First-principles data

Lu2TiO5 [Cmcm], (001) surface, 10.3 Å film by r2SCAN+D3(BJ)-ATM => ionisation energy 4.66 eV
Ga4AlP4As [I-4m2, No. 119], (100) surface, d_slab = 7.8 Å by HSE12 => ionisation energy 5.92 eV
InTaO3 [C2/m, No. 12], (010) surface, d_slab = 8.3 Å by HISS => ionisation energy 5.00 eV
SrAgBi [P4/nmm, No. 129], (001) surface, d_slab = 22.5 Å by TASK => ionisation energy 1.81 eV